{"formula": "rupture of the Si–N linkage of the Si(NH2)2-NH moiety in a ring-shaped silicon nitride model cluster, Si(NH2)2NH(SiH2NH), by HF in water", "case": "plus 3 explicit H2O, etchant conc. 1 M, proceeding associatively", "xc": "ωB97M-V/C-PCM//B3LYP-D4", "remark": "this method missed its lab check; the change with temperature is unreliable; probably overstates the barrier, as another protonated group would leave first; ωB97M-V's Si-N barriers are far below those from measured etch rates", "log10 of the Eyring rate per bond in s⁻¹ (80 °C, 1 mol/L of etchant)": 8.4}
{"formula": "clean AlAs(110)", "case": "band of the antisymmetric deformation of CH3 bonded to C (6 modes per cell) at the reacting site after the step AsH2C(CH3)3(g) → AsHC(CH3)3* + H* (at two bonded surface atoms (bare Al and bare As)), simulation cell of 1.4 nm²", "xc": "rev-vdW-DF2", "remark": "the product may have lower forms", "harmonic wavenumber (intensity-weighted mean) [cm-1]": 1435}
{"formula": "interstitial O in amorphous In-Zn oxide (In:Zn = 5:1)", "case": "at a site where it rests at charge 0 as a peroxide ion, with O bonded to Zn at 2.05 Å, In at 2.30 Å, In at 2.37 Å, and O bonded to In at 2.12 Å, In at 2.23 Å, In at 2.39 Å, Fermi level at the conduction band minimum, against ½O2", "xc": "DD-PBE0", "remark": "a learned potential made the glass; not checked against measurements, and a related check on crystals missed; one site in one model", "formation energy (charge 0) [eV]": 1.13, "formation energy (charge -2) [eV]": -0.49}
{"formula": "the reaction CH2CH(CH2)O* → CH2CHCH2* + O* on Rh(211)", "xc": "RPBE//rev-vdW-DF2", "remark": "not checked against measurements", "reaction energy (each species adsorbed separately) [eV]": -1.63}